Calculated properties

* tetragonal MgZnSiGeP<sub>4</sub> [I-4]: SCAN+rVV10 cell volume per atom 20 Å^3/atom
* Ca5LaN4 [C2/m]: r2SCAN+SOC DOS near E<sub>F</sub> (about ±0.2 eV) 0.211 states/eV per atom
* Fr3Cu3As2 [R-3m], neutral Cu vacancy, 32-atom cell, from the pure elements: DFT-r2SCAN defect formation enthalpy ΔH<sub>f</sub> 0.7 eV
* tetragonal Pd<sub>2</sub>CuIn intermetallic [I4/mmm], (100) slab, thickness t = 8.1 Å: DFT-r2SCAN avg. NN distance r<sub>NN</sub> 2.677 Å, vertical distance between the film's topmost and bottommost nuclei 6.394 Å, minimum interatomic distance 2.660 Å
* monoclinic NiSe<sub>2</sub>O<sub>5</sub> [C2/c]: BEEF-vdW largest single-site spin moment (m<sub>max</sub>) 1.588 μ_B
* tetragonal CaScPt<sub>2</sub>Al intermetallic [I-4m2]: DFT-HSE06 DOS near E<sub>F</sub> (about ±0.4 eV) 0.420 states/eV per atom
* monoclinic Sc<sub>5</sub>GeSe<sub>5</sub> [C2/m]: DFT-HSE06 cell volume per atom 22 Å^3/atom
* rhombohedral zinc rhenium fluoride ZnReF<sub>6</sub>(11-20) surface [R-3], thickness t = 5.2 Å: DFT-HSE06 γ<sub>surf</sub> 0.7 J/m^2
* monoclinic barium ruthenium oxide BaRuO<sub>4</sub> [P2<sub>1</sub>/c], substitutional nitrogen on the oxygen site (N<sub>O</sub>) (site 4 of 4), sublattice concentration 1/16: r2SCAN+rVV10 substitution energy E<sub>sub</sub> 2.9 eV
* W<sub>2</sub>S<sub>3</sub>Te, substitutional selenium on the sulfur site (Se<sub>S</sub>) (site 2 of 3) in a sheet, 16.7% Se doping: DFT-r2SCAN (remark: doubtful) ionisation energy 6.0 eV
* cubic vanadium aluminum sulfide V<sub>4</sub>AlS<sub>8</sub> [F-43m], substitutional oxygen on the sulfur site (O<sub>S</sub>) (3-fold site), 12.5% O doping: DFT-r2SCAN (remark: doubtful: the average over energy may be far from the value at the Fermi level itself, and can even change the other way) DOS near E<sub>F</sub> (about ±0.4 eV) 0.257 states/eV per atom, near-E<sub>F</sub> spin polarization 3.92 %
* orthorhombic scandium niobium oxide ScNbO<sub>4</sub> [Pnc2], substitutional hafnium on the niobium site (Hf<sub>Nb</sub>), sublattice concentration 1/4: DFT-r2SCAN unit cell dimension a 5.141 Å, b 4.848 Å, length of lattice vector c 5.699 Å, ⟨d⟩ from the doped site to its 4 NNs 2.030 Å, ΔV<sub>atom</sub>/V<sub>atom</sub> 1.344 %
* InGa3AsSb3 [Cm], neutral In vacancy, 32-atom cell, from the pure elements: DFT-HSE06 (remark: doubtful: it includes the strain energy of another functional's geometry) defect formation enthalpy ΔH<sub>f</sub> 0.6 eV
* tetragonal yttrium germanide YGe(001) surface [I4<sub>1</sub>/amd], thickness t = 10.6 Å: DFT-PBEsol work function 2.6 eV
* tetragonal CoAgCu<sub>4</sub> intermetallic [P4mm], (110) slab, thickness t = 3.7 Å: r2SCAN+rVV10 γ<sub>surf</sub> 1.8 J/m^2
* orthorhombic HfPdAu<sub>2</sub> intermetallic [Pmmn], (001) slab, thickness t = 20.0 Å: HISS DOS near E<sub>F</sub> (about ±0.2 eV) 0.337 states/eV per atom
* Ta2Nb6AsP7 [Pm], neutral Nb vacancy (site 6 of 6), 32-atom cell, from the pure elements: BEEF-vdW defect formation enthalpy ΔH<sub>f</sub> 4.3 eV
* monoclinic Mg<sub>2</sub>WTeO<sub>8</sub> [P2]: DFT-r2SCAN energy relative to the composition-weighted average of MgWO<sub>4</sub> and MgTeO<sub>4</sub> in their P2/c forms -3.530 meV per atom
* Cd5Hg3Se6Te2 [P1], neutral Cd vacancy (site 4 of 5), 32-atom cell, from the pure elements: DFT-HSE06 (remark: doubtful: it includes the strain energy of another functional's geometry) defect formation enthalpy ΔH<sub>f</sub> 3.9 eV
* orthorhombic LiCeSn<sub>2</sub> intermetallic [Cmcm], (001) slab, thickness t = 6.8 Å: PBEsol+SOC DOS near E<sub>F</sub> (about ±0.2 eV) 2.697 states/eV per atom
* tetragonal Pd<sub>9</sub>AgSn<sub>2</sub> intermetallic [P4/mmm]: r2SCAN+SOC DOS near E<sub>F</sub> (about ±0.4 eV) 0.714 states/eV per atom
* monoclinic strontium gold germanide Sr<sub>2</sub>Au<sub>2</sub>Ge<sub>3</sub> [P2<sub>1</sub>/m]: vdW-DF3-opt1 DOS near E<sub>F</sub> (about ±0.4 eV) 0.350 states/eV per atom
* Pd2AuAg2In2 [C2/m], neutral Pd-on-Au antisite, 28-atom cell: DFT-r2SCAN DOS near E<sub>F</sub> (about ±0.4 eV) 0.318 states/eV per atom
* orthorhombic cesium rubidium telluride CsRbTe<sub>3</sub>(110) surface [Cmc2<sub>1</sub>], thickness t = 13.7 Å: PET-OMat-S (machine-learned potential) γ<sub>surf</sub> 0.1 J/m^2
* monoclinic In<sub>4</sub>GaPAs<sub>4</sub> [Cm], substitutional antimony on the arsenic site (Sb<sub>As</sub>) (site 4 of 4), 25% Sb doping: DFT-r2SCAN unit cell dimension a 14.21 Å, b 4.290 Å, length of lattice vector c 10.53 Å, ⟨d⟩ from the doped site to its 4 NNs 2.753 Å, ΔV<sub>atom</sub>/V<sub>atom</sub> 4.600 %
* orthorhombic cesium sodium platinum arsenide CsNaPtAs<sub>2</sub>(100) surface [Cmcm], thickness t = 10.2 Å: r2SCAN+D3(BJ) ionisation energy 2.0 eV
* monoclinic gallium aluminum arsenide Ga<sub>2</sub>Al<sub>3</sub>As<sub>5</sub> [Cm]: PET-OMAD-S (machine-learned potential) cell volume per atom 23 Å^3/atom
* tetragonal Pt<sub>3</sub>AuZn<sub>2</sub> intermetallic [P4/mmm], neutral platinum monovacancy (V<sub>Pt</sub>) (next to 4 Pt and 8 Zn), supercell size: 24 atoms: DFT-PBEsol DOS near E<sub>F</sub> (about ±0.4 eV) 0.344 states/eV per atom
* tetragonal Sc<sub>2</sub>CoAl<sub>8</sub> intermetallic [P4/mmm], substitutional titanium on the scandium site (Ti<sub>Sc</sub>), sublattice concentration 1/8: optB88-vdW DOS near E<sub>F</sub> (about ±0.4 eV) 0.336 states/eV per atom
* Ti6Al7 [R-3m], neutral Al vacancy (6-fold site), 52-atom cell: DFT-PBEsol DOS near E<sub>F</sub> (about ±0.4 eV) 0.719 states/eV per atom
* tetragonal Ba<sub>2</sub>GaBi<sub>5</sub> intermetallic [I4mm]: DFT-PBEsol DOS near E<sub>F</sub> (about ±0.4 eV) 0.524 states/eV per atom
* cubic MgScIrNi intermetallic [F-43m]: DFT-r2SCAN unit cell dimension a 6.243 Å, calculated density 8.741 g/cm³, avg. NN distance r<sub>NN</sub> 2.703 Å, minimum interatomic distance 2.703 Å